## orthorhombic F3 Fe1 Li1 (space group Cmc21)
HSE06 results
calculated Eg: 3.95 eV

## (113)-oriented tetragonal B1 Ce2 Pt2 Rh4 surface (space group P4/mmm)
r²SCAN results
WF: 3.77 eV

## rhombohedral N1 Zr3 (space group R-3c)
r²SCAN results
net magnetic moment μ: 0.00 μ_B/atom

## (1-10)-oriented triclinic Bi4 O7 surface (space group P-1)
r2SCAN+rVV10 results
surface energy per unit area: 0.79 J/m2

## monoclinic Ca1 O6 V4 (space group P21/m)
r2SCAN+U results
bulk elastic modulus: 175 GPa

## (0001)-oriented hexagonal Ge3 Nb2 Ti3 surface (space group P63/mcm)
r²SCAN results
surface energy per unit area: 1.89 J/m2

## monoclinic Co2 Mn5 (space group C2/m)
r²SCAN results
net magnetic moment μ: 0.00 μ_B/atom

## (100)-oriented tetragonal In3 Nb1 Rh4 surface (space group I4/mmm)
r²SCAN results
WF: 4.56 eV

## tetragonal Li2 O4 Pb1 Si1 (space group I-42m)
r²SCAN results
shear modulus G: 22 GPa
Young's modulus E: 60 GPa

## cubic Hg1 N1 Sc3 (space group Pm-3m)
r²SCAN results
bulk elastic modulus: 121 GPa

## tetragonal Ga2 Hf1 Mg1 N4 (space group I-42m)
G0W0 from HSE06 results
min. Eg^dir (G0W0, HSE06 start): 4.61 eV
excess of the smallest direct quasiparticle bandgap over the fundamental one in one-shot GW from HSE06: 0.65 eV

## H2S (space group Pbcm)
DD-r2SCANH results
calculated Eg: 7.37 eV

## (111)-oriented tetragonal Ca1 Pt4 Si2 surface (space group P42/mnm)
r²SCAN results
WF: 4.17 eV

## orthorhombic Cs1 Na2 Sb1 (space group Pmmn)
r2SCAN+rVV10 results
mass density: 3.28 g/cm3
energy relative to the most stable decomposition products: 5 meV/atom
cohesive energy: 2.02 eV atom⁻¹

## NaMn3S6 (space group P-3m1)
r2SCAN+rVV10 results
net magnetic moment μ: 1.00 μ_B/atom

## (312)-oriented cubic Ga1 Pt1 Ti6 surface (space group Pm-3)
r²SCAN results
surface energy per unit area: 2.10 J/m2

## rocksalt mercury polonide
the relaxation of a second structure type (r2SCAN) results
change in DFT band gap on going to the zinc-blende structure: 0.00 eV
volumetric change ΔV/V on adopting the sphalerite (B3) structure: 27.3 %

## modified spinel dicobalt silicate
HSE06 results
heat of formation: -2.09 eV atom⁻¹
experiment: Co2SiO4 (olivine, Pnma): formation enthalpy = -1412 kJ/mol (298.15 K)

## (023)-oriented orthorhombic Dy4 Hg1 S2 surface (space group Cmcm)
r²SCAN results
WF: 3.20 eV

## hexagonal BaTcO3
r2SCAN, under hydrostatic pressure results
bulk modulus B under hydrostatic conditions: 140.7 GPa

## monoclinic copper metagermanate (CuGeO3) (space group P21/c)
r2SCAN+U results
mass density: 5.98 g/cm3
energy relative to the most stable decomposition products: 61 meV/atom
experiment: CuGeO3 (Pmma): density = 5.11 g/cm³

## hexagonal Al1 Fe1 S7 Sm3 (space group P63)
r²SCAN results
remark: 4f moments left out
largest local moment: 3.34 Bohr magnetons
μ0M: 0.00 T
min(E_non-FM) − EFM: -56 meV per magnetic atom

## α-lanthanum metaborate
the RPA on formation and cohesion (on r2SCAN's orbitals) results
formation energy E_f at the RPA level: -2.99 eV atom⁻¹

## monoclinic barium pyroselenite (BaSe2O5) (space group P21/c)
r²SCAN results
shear modulus G: 20 GPa
Young's modulus E: 52 GPa